Computed values

r2SCAN meta-GGA predicts that Pb2HfO6 (space group P42/mnm, no. 136) has a calculated least direct gap with spin-orbit coupling of 1.14 eV.